Calculated properties

formula & symmetry & case & theory & remark & result \\
\hline
RbPd$_{2}$F$_{5}$ & Imma & - & DFT (r2SCAN) & - & vibrational free energy at 50 K 42 meV/atom; vibrational free energy at 100 K 38 meV/atom; vibrational free energy at 200 K 20 meV/atom; vibrational free energy at 298 K -8 meV/atom; vibrational free energy at 600 K -132 meV/atom; vibrational free energy at 1000 K -356 meV/atom \\
CaPdSi & P21/c & - & DFT (r2SCAN) & - & vibrational free energy at 50 K 34 meV/atom; vibrational free energy at 100 K 30 meV/atom; vibrational free energy at 200 K 13 meV/atom; vibrational free energy at 298 K -16 meV/atom; vibrational free energy at 600 K -144 meV/atom; vibrational free energy at 1000 K -374 meV/atom \\
BaYCuTeSe$_{2}$ & Cmcm & electrons & r2SCAN with spin–orbit coupling & The undoped crystal's own electrons and holes change the coefficient by 10 μV/K or more up to 10¹⁸ per cm³ at 900 K, and the second set's often at heavier doping and lower temperature too. Those values hang on the gap, and on giving electrons and holes the same relaxation time. r2SCAN usually makes a gap too narrow. HSE06 gives these bands a gap of 1.32 eV & peak τ-scaled power factor σS²/τ at 300 K 4.2 ×10¹⁰ W/(m K² s); peak τ-scaled power factor σS²/τ at 600 K 11 ×10¹⁰ W/(m K² s); peak τ-scaled power factor σS²/τ at 900 K 20 ×10¹⁰ W/(m K² s) \\
stibioclaudetite (SbAsO3) & P21/c & holes & r2SCAN with spin–orbit coupling & - & S at carrier concentration 1e+18 cm⁻³ and T = 900 K 811 μV K⁻¹; S at carrier concentration 1e+19 cm⁻³ and T = 900 K 613 μV K⁻¹; S at carrier concentration 1e+20 cm⁻³ and T = 900 K 414 μV K⁻¹; S at carrier concentration 1e+21 cm⁻³ and T = 900 K 216 μV K⁻¹ \\